1. AsCd2Cl (P3m1), -1.2% biaxial strain in the (0001) plane: PET-OMAD-S+D3(BJ) (machine-learned potential) volume 27.1 Å³/atom
2. Al2Ga3InN6 (Cm): DFT (LDA) electron effective mass 0.21 m_e